Computed values

the aqueous cleavage of the Si-N bond of SiF3-NHSiF3 (a cluster model of silicon nitride) by HF, 3 further explicit waters, etchant at 1 mol/L, associative path | r²SCAN-D4/SMD//B3LYP-D4 (remark: this method missed its lab check) | relative Gibbs free energy of transition state 4 at 25 °C (Si–N bond cleavage and H transfer, separated reactants = 0): -24.4 kJ/mol | G(product complex) − G(separated reactants) at 25 °C: -46.2 kJ/mol
the aqueous cleavage of the Si-N bond of Si(NH2)(OH)2-N(SiH3)2 (a cluster model of silicon nitride) by H2F3⁻, 3 further explicit waters, etchant at 1 mol/L, associative path | ωB97M-V/SMD//B3LYP-D4 (remark: this method missed its lab check; in ωB97M-V/SMD it lies below a neighboring minimum, so is no barrier from that side) | G$_{rel}$ of the 4th TS (Si–N bond-breaking step, 25 °C, separated reactants as reference): -44.6 kJ/mol
cleavage of the Si–Si bond in the Si cluster model SiF$_3$-SiH(SiH$_3$)$_2$ by aqueous F⁻, associative pathway, 3 additional explicit waters, etchant concentration 1 mol/L | ωB97M-V/SMD//B3LYP-D4 (remark: this method missed its lab check; in ωB97M-V/SMD it lies below a neighboring minimum, so is no barrier from that side) | ΔG(TS4) vs. separated reactants (2 H transfers, 25 °C): 4.6 kJ/mol
hydrolytic Si–N scission by the acid H$_3$O⁺(aq) in a Si(NH$_2$)$_2$(OH)-NHSiH$_3$ cluster representing silicon nitride, associative pathway, 2 additional explicit waters, etchant concentration 1 mol/L | DLPNO-CCSD(T)/CBS//B3LYP-D4 plus ωB97M-V/SMD solvation (remark: this method missed its lab check) | ΔG(TS4) vs. separated reactants (2 H transfers, 25 °C): -10.7 kJ/mol | Gibbs free energy of the fourth intermediate (adduct) relative to the separated reactants at 25 °C: -87.0 kJ/mol | Gibbs free energy of the fifth transition state (Si–N bond cleavage) relative to the separated reactants at 25 °C: -68.5 kJ/mol | G(product complex) − G(separated reactants) at 25 °C: -126.9 kJ/mol
aqueous-phase silicon–nitrogen bond hydrolysis assisted by NH$_3$ in silicon nitride modeled as the Si(NHSiH$_3$)$_2$(NH$_2$)-NHSiH$_3$ cluster, associative pathway, 3 additional explicit waters, etchant concentration 1 mol/L | LC-ωPBE-D3(BJ)/SMD//B3LYP-D4 (remark: this method missed its lab check; in ωB97M-V/SMD it lies below a neighboring minimum, so is no barrier from that side) | ΔG(isolated reactants → H-transfer TS4) at 25 °C: 53.4 kJ/mol
H$_3$PO$_4$ attack on a Ti(OH)$_3$-OTi(OH)$_3$ cluster representing TiO$_2$ with Ti–O bond rupture in aqueous medium, 1 extra explicit water, etchant concentration 1 mol dm⁻³, route on which the metal binds the new group first | ωB97M-V/C-PCM//B3LYP-D4 (remark: this method missed its lab check; in ωB97M-V/SMD it lies below a neighboring minimum, so is no barrier from that side; includes the metal's uptake of water; the metal may hold too few waters; forms with a further bridge, which can be much lower, were left out) | G$_{rel}$ of the 4th TS (Ti–O bond-breaking step, 25 °C, separated reactants as reference): 9.0 kJ/mol
H$_2$PO$_4$⁻-assisted reaction Si(OSiH$_3$)$_3$-OH + H2O (aq, Si-O cleavage, SiO$_2$ cluster model), associative pathway, 3 additional explicit waters, etchant concentration 1 mol/L | r²SCAN-D4/SMD//B3LYP-D4 (remark: this method missed its lab check) | G$_{rel}$ of the 4th TS (Si–O bond-breaking step, 25 °C, separated reactants as reference): 54.0 kJ/mol | G(product complex) − G(separated reactants) at 25 °C: 15.6 kJ/mol
reaction of HF with SiF-O in water that breaks its Si-O bond at a corner of the prism Si$_6$O$_9$, on the edge between the two triangles, with H at the other corners (cluster model of SiO$_2$), associative pathway, 3 additional explicit waters, etchant concentration 1 mol/L | r²SCAN-D4/SMD//B3LYP-D4 (remark: this method missed its lab check) | G$_{rel}$ of the 4th TS (Si–O bond-breaking step, 25 °C, separated reactants as reference): 37.5 kJ/mol | G(product complex) − G(separated reactants) at 25 °C: 20.4 kJ/mol
Ta-N bond rupture in aqueous solution for the cluster TaO(OH)$_2$-NHTaO(OH)$_2$ (model of the oxidized Ta nitride surface) attacked by HO$_2$⁻ with its O-O bond left intact, extra explicit waters: 3, etchant: 1 M, path: new group binds to the metal first | PBE0-D3(BJ)/SMD//B3LYP-D4 (remark: this method missed its lab check; includes the metal's uptake of water; the metal may hold too few waters; forms with a further bridge, which can be much lower, were left out) | G$_{rel}$ of the 4th TS (Ta–N bond-breaking step, 25 °C, separated reactants as reference): -114.4 kJ/mol | G(product complex) − G(separated reactants) at 25 °C: -187.2 kJ/mol
Si–N bond cleavage by F⁻ in the silicon nitride cluster model SiF$_3$-NHSiH$_3$ in aqueous solution, associative pathway, 2 additional explicit waters, etchant concentration 1 mol/L | PBE0-D3(BJ)/SMD//B3LYP-D4 (remark: this method missed its lab check) | G$_{rel}$ of the 4th TS (Si–N bond-breaking step, 25 °C, separated reactants as reference): -40.0 kJ/mol | G(product complex) − G(separated reactants) at 25 °C: -60.5 kJ/mol
wet-etch step in which F⁻(aq) cleaves the Si-Si bond of SiF$_3$-Si(SiH$_3$)(GeH$_3$)$_2$ (cluster model of SiGe), associative pathway, 3 additional explicit waters, etchant concentration 1 mol/L | PBE0-D3(BJ)/SMD//B3LYP-D4 (remark: this method missed its lab check; in ωB97M-V/SMD it lies below a neighboring minimum, so is no barrier from that side) | ΔG(isolated reactants → H-transfer TS4) at 25 °C: 3.8 kJ/mol
Hf-O bond breaking by H$_2$O$_2$(aq), without O-O scission, in HfO$_2$ modeled as a HfF$_3$-OHf(OH)$_3$ cluster, extra explicit waters: 3, etchant: 1 M, path: new group binds to the metal first | LC-ωPBE-D3(BJ)/SMD//B3LYP-D4 (remark: this method missed its lab check; includes the metal's uptake of water; the metal may hold too few waters; forms with a further bridge, which can be much lower, were left out) | G$_{rel}$ of the 4th TS (Hf–O bond-breaking step, 25 °C, separated reactants as reference): -72.1 kJ/mol | G(product complex) − G(separated reactants) at 25 °C: -100.7 kJ/mol
Si–N bond cleavage by H$_3$PO$_4$ together with H$_3$O⁺ in the silicon nitride cluster model Si(NH$_2$)$_2$F-N(SiH$_3$)$_2$ in aqueous solution, 3 extra explicit H2O, [preassociated etchant] = 1 M, associative mechanism | ωB97M-V/SMD//B3LYP-D4 (remark: this method missed its lab check; in ωB97M-V/SMD it lies below a neighboring minimum, so is no barrier from that side) | ΔG(isolated reactants → H-transfer TS4) at 25 °C: -84.4 kJ/mol
cleavage of the Si–O bond by aqueous F⁻ in the Si(OSiH$_3$)F$_2$-OSiH$_3$ cluster model of SiO$_2$, associative pathway, 2 additional explicit waters, etchant concentration 1 mol/L | ωB97M-V/C-PCM//B3LYP-D4 (remark: this method missed its lab check; in ωB97M-V/SMD it lies below a neighboring minimum, so is no barrier from that side) | G$_{rel}$ of the 4th TS (Si–O bond-breaking step, 25 °C, separated reactants as reference): 17.4 kJ/mol
aqueous cleavage of the Si-O bond of SiF-O at a corner of the cube Si8O12, whose other corners bear H (a cluster model of SiO2) by HF2⁻, associative pathway, 3 additional explicit waters, etchant concentration 1 mol/L | r²SCAN-D4/SMD//B3LYP-D4 (remark: this method missed its lab check) | G$_{rel}$ of the 4th TS (Si–O bond-breaking step, 25 °C, separated reactants as reference): 19.3 kJ/mol | G(product complex) − G(separated reactants) at 25 °C: -4.7 kJ/mol
the aqueous cleavage of the Si-O bond of SiF3-OSi(OH)3 (a cluster model of SiO2) by F⁻, 2 further explicit waters, etchant at 1 mol/L, associative path | r²SCAN-D4/SMD//B3LYP-D4 (remark: this method missed its lab check; in ωB97M-V/SMD it lies below a neighboring minimum, so is no barrier from that side) | G$_{rel}$ of the 4th TS (Si–O bond-breaking step, 25 °C, separated reactants as reference): -26.4 kJ/mol
Si–N bond cleavage by H$_3$PO$_4$ together with H$_3$O⁺ in the silicon nitride cluster model Si(NH$_2$)F$_2$-NHSiH$_3$ in aqueous solution, 3 extra explicit H2O, [preassociated etchant] = 1 M, associative mechanism | r²SCAN-D4/SMD//B3LYP-D4 (remark: this method missed its lab check; in ωB97M-V/SMD it lies below a neighboring minimum, so is no barrier from that side) | ΔG(isolated reactants → H-transfer TS4) at 25 °C: -80.2 kJ/mol
H$_3$PO$_4$ pathway for Si–O cleavage of the SiO_xN_y model cluster SiF$_3$-OSi(NH$_2$)$_3$ in water, associative pathway, 3 additional explicit waters, etchant concentration 1 mol/L | r²SCAN-D4/SMD//B3LYP-D4 (remark: this method missed its lab check) | ΔG(isolated reactants → H-transfer TS4) at 25 °C: -21.4 kJ/mol | Gibbs free energy of the fourth intermediate (adduct) relative to the separated reactants at 25 °C: -21.4 kJ/mol | Gibbs free energy of the fifth transition state (Si–O bond cleavage) relative to the separated reactants at 25 °C: -13.7 kJ/mol | G(product complex) − G(separated reactants) at 25 °C: -37.6 kJ/mol
aqueous In–P oxidation reaction between H$_2$O$_2$ and the In(OH)$_2$(H$_2$O)–PH$_2$ molecular cluster model of InP, 3 extra explicit H2O, [etchant] = 1 M, multistep oxidation pathway | ωB97M-V/C-PCM//B3LYP-D4 (remark: this method missed its lab check; includes the metal's uptake of water; the metal may hold too few waters) | ΔG(TS4) vs. separated reactants (2 H transfers, 25 °C): -307.4 kJ/mol | Gibbs free energy of the fifth transition state (In–P bond cleavage) relative to the separated reactants at 25 °C: -309.7 kJ/mol